Calculated properties

* lutetium scandium silicide LuScSi₂ (Amm2, No. 38): DFT (PBEsol) D(E) averaged from about 0.2 eV below to about 0.2 eV above E_F 0.494 states/eV per atom, Fermi-surface average of v_F 4.599 10⁵ m/s, G_H 72.12 GPa, Young's modulus E in the Hill approximation 176.2 GPa, Poisson's ratio (Hill) 0.222, polycrystalline longitudinal sound velocity 5.707 km s⁻¹